Nb3Se4 (space group P6_3/m) | r²SCAN+D4 | total magnetic moment per atom: 0.00 μB per atom
Zr2Ir (space group I4/mcm) | r2SCAN meta-GGA | total magnetic moment per atom: 0.00 μB per atom
In2BiP (space group I-42d) | r²SCANh | total magnetic moment per atom: 0.00 μB per atom
MnFe2Ga3 (space group C2/m) | r2SCAN meta-GGA | total magnetic moment per atom: 0.00 μB per atom
Nb3Ni2Si (space group Fd-3m) | r2SCAN meta-GGA | total magnetic moment per atom: 0.00 μB per atom
La4Pt3Zn (space group Pmm2) | r2SCAN meta-GGA | total magnetic moment per atom: 0.00 μB per atom
Mn2ZnGa (space group P4/mmm) | r2SCAN meta-GGA | total magnetic moment per atom: 0.00 μB per atom
Ca6HfO8 (space group Fm-3m) | HSE06 hybrid DFT | total magnetic moment per atom: 0.00 μB per atom
Na3YSi6O15 (space group C2/m) | r2SCAN meta-GGA | total magnetic moment per atom: 0.00 μB per atom
Mn5Ni8Sn3 (space group R-3m) | r2SCAN meta-GGA | total magnetic moment per atom: 1.43 μB per atom
MgCdZn2S4 (space group I-42m) | r2SCAN meta-GGA | total magnetic moment per atom: 0.00 μB per atom
Na2GeS3 (space group P21/c) | r²SCAN+rVV10 | total magnetic moment per atom: 0.00 μB per atom
Cs5AgTi6Se27 (space group P31c) | r²SCAN+rVV10 | total magnetic moment per atom: 0.00 μB per atom
Cu2MgSiTe4 (space group I-42m) | HSE06 hybrid DFT | total magnetic moment per atom: 0.00 μB per atom
K2MnCr2Se6 (space group C2/m) | r2SCAN meta-GGA (remark: the magnetic order is undecided) | total magnetic moment per atom: 0.82 μB per atom
Ti5CoSb2 (space group I4/mcm) | r2SCAN meta-GGA | total magnetic moment per atom: 0.34 μB per atom
B2 strontium sulfide | PBE0 | total magnetic moment per atom: 0.00 μB per atom
Sc4TaRu5 (space group P4/mmm) | r2SCAN meta-GGA | total magnetic moment per atom: 0.00 μB per atom
Sr5As2P6 (space group C2/m) | r²SCAN+rVV10 | total magnetic moment per atom: 0.00 μB per atom
In2Mo3O12 (space group Pbcn) | r2SCAN meta-GGA | total magnetic moment per atom: 0.00 μB per atom
Y4GeS3 (space group Cmmm) | r2SCAN meta-GGA | total magnetic moment per atom: 0.00 μB per atom
α-germanium telluride (space group R3m) | r²SCAN+rVV10 | total magnetic moment per atom: 0.00 μB per atom
stannite copper zinc silicon sulfide (space group I-42m) | r2SCAN meta-GGA | total magnetic moment per atom: 0.00 μB per atom
Ti3SnO8 (space group Cmmm) | PBE0 | total magnetic moment per atom: 0.00 μB per atom
Ti2VO6 (space group P42/mnm) | r²SCAN+U | total magnetic moment per atom: 0.00 μB per atom
RbInW2O8 (space group P-3m1) | r2SCAN meta-GGA | total magnetic moment per atom: 0.00 μB per atom
Cr3MnGa2 (space group P4mm) | r2SCAN meta-GGA (remark: the magnetic order is undecided) | total magnetic moment per atom: 0.09 μB per atom
La6TbTe8 (space group Fm-3m) | r2SCAN meta-GGA (remark: 4f moments left out) | total magnetic moment per atom: 0.00 μB per atom
TiV2O7 (space group Pa-3) | r2SCAN meta-GGA | total magnetic moment per atom: 0.00 μB per atom
CsGdCdSe3 (space group Cmcm) | r2SCAN meta-GGA | total magnetic moment per atom: 0.00 μB per atom
In3GeO6 (space group R-3) | r2SCAN meta-GGA | total magnetic moment per atom: 0.00 μB per atom
YSc3Ni4 (space group R-3m) | r2SCAN meta-GGA | total magnetic moment per atom: 0.00 μB per atom